DFT results

r2SCAN+D4 gives ZrSeS in No. 156 a G of 22 GPa and a Young modulus of 54 GPa. r2SCAN predicts that La3Ni2B2N3 in No. 139 has a G of 72 GPa and a Young modulus of 187 GPa. r2SCAN+rVV10 gives monoclinic Nb6C5 in C2/m a G of 172 GPa and a Young modulus of 421 GPa. r2SCAN predicts that triclinic WO3 has a G of 43 GPa and a Young modulus of 97 GPa.